Within a learned potential (on structures that it relaxed and DFT didn't), FeCo6 (C2/m) (ion: Co, by: vacancy, directions: 1) is found to have a ML-potential V_Co hopping barrier E_mig for the easiest percolating pathway of 0.32 eV. Within a learned potential (on structures that it relaxed and DFT didn't), Co2N (No. 58) (ion: Co, by: vacancy, directions: 1) is found to have a ML-potential V_Co hopping barrier E_mig for the easiest percolating pathway of 1.13 eV.